First-principles data

PtPdFr2H4 [Amm2] by r2SCAN-L => energy of mixing from FrPdH2 and FrPtH2 in the Cmcm structure -24.72 meV/atom